Computed values

Formula & Space group & Theory & E − E(P3m1) [meV per atom] \\
\hline
2H-SiC & P63mc & DFT (PBEsol) & 2.16 \\